Compound  Space group  Case  Theory  Remark  Result
tetragonal Hf$_{2}$PbBaO$_{6}$  P4/mmm, #123  at 7.5 gigapascals  r2SCAN+rVV10  -  volume per atom 14 A^3/atom
Ge2SiN4  Cc  -  PBEsol  -  unit cell dimension a 6.728 Å; unit cell dimension b 9.448 Å; unit cell dimension c 5.787 Å; density 5.083 g/cm^3; mean nearest-neighbour distance 1.782 Å; lattice angle β of the conventional cell 125.4 degrees
CoIr2  P-3m1  +1% biaxial strain in the (0001) plane  PET-OMat-S (machine-learned potential)  -  volume per atom 14 A^3/atom
Mg5ZnO6  P31m  -  PBEsol  -  volume per atom 12 A^3/atom
orthorhombic Zr$_{2}$SrBaO$_{6}$  Cmmm, #65  -  PBEsol  -  volume per atom 14 A^3/atom
orthorhombic Al$_{5}$P$_{2}$As$_{3}$  Imm2, #44  -  GFN1-xTB (tight binding)  -  bulk modulus B 68 GPa
trigonal IrCo$_{6}$  P$\bar{3}$m1, #164  -  LDA  doubtful: it includes the strain energy of another functional's geometry  heat of formation 0.1 eV per atom
rhombohedral Zn$_{5}$MgO$_{6}$  R3, #146  -  HSE06@PBE  -  calculated band gap 3.0 eV